Ru(0001) B step with a triangular microfacet, Ag at every third edge position and a single Ru adatom at it by GGA-PBEsol (remark: the adatom is metastable, as it's lower once it enters or rearranges the surface; functionals disagree on its spin; the added element's arrangement is assumed) → E$_{step}$ − E$_{terrace}$ (adatom at the lower step edge) -0.670 eV
isolated Cu adatom at an W-alloyed close-packed step edge on Cu(100) (W in alternate edge sites) by RPBE (remark: the added element's arrangement is assumed) → E$_{step}$ − E$_{terrace}$ (adatom at the lower step edge) -0.461 eV
Ir/Ir(111), single adatom at an A-type step with alternating Ir and Sn edge atoms by GGA-PBEsol (remark: the adatom is metastable, as it's lower once it enters or rearranges the surface; the added element's arrangement is assumed) → E$_{step}$ − E$_{terrace}$ (adatom at the lower step edge) -1.528 eV
isolated Mo adatom at an W-alloyed close-packed step edge on Mo(110) (W in alternate edge sites) by GGA-PBEsol (remark: the added element's arrangement is assumed) → E$_{step}$ − E$_{terrace}$ (adatom at the lower step edge) -0.746 eV